r²SCAN+rVV10 run on amorphous SiO2 with 4.1 OH per nm², band of the O-H stretch of OH bonded to Si (2 modes per cell) at the reacting site before the step O-H* + Si(nPr)Cl3 → O-Si(nPr)Cl2* + HCl, 1.5 nm² cell (remark: such values missed their lab check in r2SCAN+rVV10; one small patch, and a learned potential made the glass) finished: harmonic wavenumber of the lowest mode in the band = 3831 cm⁻¹, harmonic wave number of the uppermost mode in the band = 3861 cm⁻¹, ν̃_harm (E ⊥ surface) = 3859 cm⁻¹, ω_harm (E ∥ surface) = 3835 cm⁻¹